Computed values

| formula | system | theory | remark | stable charge across the gap of Si0.75Ge0.25 [e] |
|---|---|---|---|---|
| C on Si's site near the interface of SiO2 on Si0.75Ge0.25(001) strained to Si | within Si0.75Ge0.25, 3.5 Å from interface no. 1 | hybrid DFT (HSE06) | one site in one model; shallow levels aren't counted | 0.00 |
| C on Si's site near the interface of pseudomorphic Si0.75Ge0.25 on Si(001) | within Si0.75Ge0.25, 3.4 Å from interface no. 1 | HISS | one site in one model; shallow levels aren't counted | 0.00 |